Computed values

an O vacancy with added 2 H near the interface of amorphous ZrO2 on amorphous Al2O3, 0.1 Å into the amorphous Al2O3 from interface 1
functional: r2SCAN meta-GGA
remark: one site in one model; not checked against measurements
dissociation energy into 2 separate interstitial H atoms 4.7 Å into amorphous Al2O3 (positive if bound), Fermi level at the conduction band minimum of amorphous ZrO2: 0.68 eV

Si(110) slab with the remaining surface sites capped by H atoms, reaction SnH3* + H* → SnH2* + H2(g) (elimination from an adsorbed fragment; the group's H leaves with the other site's H) at two bonded surface atoms (Ge-SnH3 and Ge-H), A_cell = 1.25 nm²
functional: r2SCAN+rVV10
transition-state shift in the cell's outward dipole with respect to the surface before the reaction step: 0.20 e Å
Hirshfeld partial charge of the reacting Ge at the TS: -0.03 e
Hirshfeld partial charge of the reacting Sn at the TS: 0.38 e

monoclinic HfO2(-111) after fluorination to a coverage of 18.3 F/nm², one impact of a neutral 25 eV Ar atom, incident at 75° from the normal, on a line that passes 0.66 Å from F 1.8 Å above the top and 1.29 Å from F 1.0 Å above the top, slab at 0 K
functional: r2SCAN meta-GGA
remark: not checked against measurements; one trajectory, not a mean; too near zero to tell its sign
post-impact energy of the relaxed slab and all species leaving it, kinetic energy excluded, with respect to the original slab and the isolated projectile: 0.30 eV

Si(100)-(2×1)-H phase with all dimers doubly occupied as H–Si–Si–H, band of the symmetric C-H stretch of CH3 bonded to N (2 modes per cell) at the reacting site after the step Si-H* + Mo(NtBu)2(NMe2)2 → Si-Mo(NtBu)2(NMe2)* + HNMe2, 1.2 nm² per periodic cell
functional: GGA-PBEsol
remark: the product may have lower forms
average length of the stretching bonds: 1.110 Å

amorphous InGaZnO4 of low density (5.24 g/cm³), O atom (bonded to 1 In, 1 Ga and 1 Zn; to 1 In, 1 Ga and 2 Zn without the defect; 3.37 Å from the defect) at interstitial H (charge -1; as a hydroxyl; nearest metals Zn at 2.5 Å, Zn at 2.6 Å, In at 2.8 Å, Ga at 2.9 Å and Zn at 3.1 Å)
functional: HSE06 on r2SCAN geometries
remark: such values missed their lab check; a learned potential made the glass; the structure isn't a minimum in HSE06; metals trap two of the electrons, and in HSE06 such forms are almost never as stable as charge +1
C_Q (e²qQ/h) of ¹⁷O: 4.65 MHz

β-Si3N4(10-10) with 4.5 × 10¹⁴ NH2/cm² and 4.5 × 10¹⁴ NH/cm², etch step (*N)3Si(NH2) + HF(g) + NH3(g) → (*N)3SiF + NH3(g) + NH3(g) (HF replacing NH2, with NH3 as the proton's relay), A_cell = 1.32 nm²
functional: transition-state theory on HSE06-D3(BJ)//r2SCAN+rVV10 with a CCSD(T) cluster correction
remark: r2SCAN+rVV10 missed its lab check on barriers
log₁₀ of the surface reaction rate constant k (s⁻¹) from the adsorbed state at 25 °C: 0.6
log₁₀ of the surface reaction rate constant k (s⁻¹) from the adsorbed state at 250 °C: 6.5
log₁₀ of the surface reaction rate constant k (s⁻¹) from the adsorbed state at 600 °C: 9.7

reaction Ru(acac)3* → Ru(acac)2* + acac* on Al-terminated RuAl(100) precovered with 11.2 H per nm², 1.61 nm² cell, acac: acetylacetonate
functional: harmonic transition-state theory on optB88-vdW//rev-vdW-DF2
remark: the same calculation in rev-vdW-DF2 missed its lab check on clean surfaces' barriers; any barrier to entering the layer is left out; may be too fast, as any rise to the separated fragments isn't counted
log10 of the reactive sticking coefficient at 300 °C, neglecting site blocking by the layer: 0.0

amorphous Ga-Zn-O with Ga:Zn = 2:1, Zn atom (bonded to 4 O; 3.26 Å from the defect) at an O vacancy holding one H (charge +1; as H on metal; the missing O was bonded to 2 Ga and 1 Zn; nearest metals Ga at 1.7 Å, Zn at 1.8 Å, Ga at 3.0 Å, Zn at 3.3 Å and Ga at 3.5 Å)
functional: HSE06 on r2SCAN geometries
remark: such values missed their lab check; a learned potential made the glass
C_Q(⁶⁷Zn): 24.4 MHz

F-covered bixbyite In2O3(111) with 3.4 F atoms per nm², reaction In* + 3 F* + 2 Hdmae(g) → In vacancy + InF(dmae)2(g) + 2 HF(g) (dmae = 2-dimethylaminoethoxide) at a top In atom (originally bonded to 3 O and 3 F), 1.78 nm² slab cell
functional: rev-vdW-DF2//r2SCAN+rVV10
remark: r2SCAN+rVV10 missed its lab check on which materials etch
energy of the overall reaction per atom removed: 4.36 eV

interstitial O near the interface of HfO2 on Si(001), 0.6 Å into the Si from interface 2, the lower (001) face of Si against HfO2, bonded to 2 Si at charge +2, bonded to 2 Si at charge 0, Fermi level at the VBM of Si, against O2 molecules
functional: r2SCAN meta-GGA
remark: one site in one model; not checked against measurements
formation energy (q = +2): -4.29 eV
formation energy (q = +1): -3.55 eV
formation energy (q = 0): -4.06 eV

reaction Rh(C2H4)2(acac)* → Rh(CH3C(O)CHC(CH2)O)(C2H4)2* + H* on Rh(111) precovered with 15.9 Si per nm², 1.57 nm² cell, acac: acetylacetonate
functional: optB88-vdW//rev-vdW-DF2
remark: the same calculation in rev-vdW-DF2 missed its lab check on clean surfaces' barriers; it binds differently on the clean surface; the clean surface's cell may differ in width
ΔΔE_TS (covered − clean, each vs. gas phase): 2.52 eV

Ge dangling bond (backed by three Si) with added F near the interface of SiO2 on relaxed Si0.75Ge0.25(001), located in Si0.75Ge0.25, interface 2 at a distance of 0.6 Å
functional: HSE06 hybrid DFT
remark: one site in one model
total spin magnetisation in charge state 0: 0.00 μB
shortest interatomic distance from the F atom to a bonded neighbour, Ge, charge state 0: 1.755 Å
IAO partial charge on F (charge state 0): -0.54 e

corundum (aluminum(III) oxide), defect pair of F at the O position and Ge at the Al position, charge -1, spin 1/2, about C1 symmetry, nucleus: O with 4 Al at 1.88 to 1.96 Å, 2.91 Å from the atom with the most spin
functional: r2SCAN on HSE06 geometries
remark: this charge is never the stable one
nuclear quadrupole coupling constant of ¹⁷O: 2.54 MHz
atomic spin population (Voronoi partitioning): 0.055 electrons

reaction CO* → C* + O* on Ni/Si-terminated NiSi(111) precovered with 8.6 CO per nm², slab cell with a surface area of 1.16 nm²
functional: harmonic transition-state theory on r2SCAN+rVV10//rev-vdW-DF2
remark: the same calculation in rev-vdW-DF2 missed its lab check on clean surfaces' barriers; the barrier may be far too high, as the path may not begin at the reactant's lowest pose; the surface itself rearranges; the layer rearranges into a higher form than its reference, and a lower one may exist
log10 of the reactive sticking coefficient at 300 °C, neglecting site blocking by the layer: -12.4

HfZrO4 [Pc], Al on Zr's site next to interstitial H, net spin 1 μB at charge -1 and 0 μB at charge -2, in a metastable form at charge -2
functional: r2SCAN meta-GGA
remark: one charge is never the lowest (negative U); one charge would lose its carrier to a band; the host also self-traps holes; such values missed their lab check
emission FWHM at 0 K for hole capture in charge state -2: 0.48 eV

Mg3CdTe4 [P-43m], Ge on Te's site, an ordered alloy
functional: r2SCAN+rVV10 with HSE06 band edges
remark: a further charge may be stable; a charge may not be stable
most positive stable charge: 4 e

amorphous In-Ga-Zn-O (In:Ga:Zn = 2:1:2), Zn atom (bonded to 4 O; 2.91 Å from the defect) at an O vacancy with one H 2.2 Å away (charge -1; as H on metal; the missing O was bonded to 2 In and 1 Zn; the metals nearest to the vacant site are Zn at 1.7 Å, In at 2.0 Å, In at 2.4 Å, Zn at 2.9 Å and Ga at 3.5 Å)
functional: HSE06 on r2SCAN geometries
remark: such values missed their lab check; a learned potential made the glass; metals trap two of the electrons, and in HSE06 such forms are almost never as stable as charge +1; the sign means little, as η is near 1
C_Q(⁶⁷Zn): -14.6 MHz

carborundum [F-43m], cleavage along the (100) plane, interlayer spacing 1.09 Å at the cut, Si termination on one face and C on the other
functional: r2SCAN+rVV10 on r2SCAN geometries
remark: not checked against measurements
ideal cleavage strength (rigid separation, estimated at the opening where the r2SCAN stress peaks): 90.9 GPa

a-C:H with 36 at.% H (modeled as C96H54), reaction C=C + HCl → C(Cl)-CH of one molecule with one C=C bond, typical 1.32 Å C=C double bond, with 3 C on the attacked C and 3 C on the other C at 116° and 126° to it
functional: r2SCAN on r2SCAN+rVV10 geometries
remark: the same calculation in r2SCAN+rVV10 missed its lab check on reaction energies; the glass is a bond-switching model
reaction energy relative to the gas-phase molecule and the pristine glass (negative = exothermic): 1.93 eV

gold [Fm-3m], C interstitial at the (111) coherent twin boundary
functional: RPBE on rescaled r2SCAN geometries (VASP)
remark: not checked against measurements
ΔE_seg, most favourable site in the fault, negative values favouring segregation: -0.069 eV

gas-phase ligand metathesis Hf(N(CH3)2)4 + Si2H6 → HfH(N(CH3)2)3 + CH3N(CH3)SiH2SiH3
functional: ωB97X-D3(BJ)
length of the reacting Hf–N bond in the first reactant: 2.05 Å
MBO(Hf–N) for the reacting bond in the first reactant: 1.04
Hirshfeld charge of Hf in the first reactant: 0.70 e
reacting Si-H bond distance in reactant 2: 1.49 Å
Mayer's bond order for the reacting silicon-hydrogen bond in the second-listed reactant: 0.95
Hirshfeld partial charge on Si at the reaction site of the second reactant: 0.2 e

Ni(CO)4 adsorbed on Ni-terminated δ-Ni2Si(100) (axes b < a < c) precovered with 4.8 I per nm², 1.05 nm² cell
functional: rev-vdW-DF2
remark: the layer rearranges into a higher form than its reference, and a lower one may exist; it may split as it lands
shortest Ni–Si bond length between adsorbate and surface: 2.46 Å
minimum Ni-Ni bond length between adsorbate and surface: 2.58 Å
shortest C–Ni bond length between adsorbate and surface: 1.83 Å
maximum Ni–C bond distance in the adsorbate: 2.13 Å
maximum C–O bond distance in the adsorbate: 1.19 Å

the gas-phase ligand exchange GaH(CH3)2 + AlH3 → GaH2(CH3) + AlH2(CH3)
functional: r2SCAN-D4//ωB97X-D3(BJ)
remark: not checked against measurements
ΔH_TS (298 K, singlet, step 2 of 2, vs. separated reactants): -67.3 kJ/mol

an extra O atom in amorphous Zr41Si11N48, mean over cells
functional: r2SCAN meta-GGA
remark: not checked against measurements; leaves out a cell with no converged saddle; a learned potential made the glass
zero-point correction to the activation energy of permeation (from triplet O2 gas): 0.01 eV